Calculated properties

Hf3VTe8 (space group R-3m), sheet, 1 layer by rev-vdW-DF2 -> formation energy -0.6 eV per atom
Ta4Re3Ir (space group Pmmm) by PET-OMAD-S (machine-learned potential) -> formation energy -0.4 eV per atom
Al₂In₄P₂Sb₃As (space group #6) by DFT-r2SCAN -> formation energy -0.3 eV per atom
Al₂ZnCu₃ (space group #74) by DFT-r2SCAN -> formation energy -0.2 eV per atom
Cu₃CoSc₄ (space group #123) by DFT-PBEsol -> formation energy -0.3 eV per atom
RuCs₄O₄ (space group #87) by DFT-PBEsol (remark: not the ground state) -> formation energy -1.3 eV per atom
nadorite (PbSbO₂Cl) by MS0 -> formation energy -1.3 eV per atom
LiKO (space group #64) by r2SCAN+D4 -> formation energy -1.6 eV per atom
Au₃RuLa₄ (space group #25) by DFT-r2SCAN -> formation energy -0.7 eV per atom
Cu₂RbFrTe₂ (space group #8) by r2SCAN+rVV10 -> formation energy -0.7 eV per atom
SrV₂O₆ (strontium metavanadate) (space group #15) by r2SCAN-L (remark: doubtful: it includes the strain energy of another functional's geometry) -> formation energy -2.7 eV per atom
Sn₂ZrS₂Se₄ (space group #8), 2D form, 1L nanosheet by DFT (LDA) (remark: doubtful: it includes the strain energy of another functional's geometry) -> formation energy -0.7 eV per atom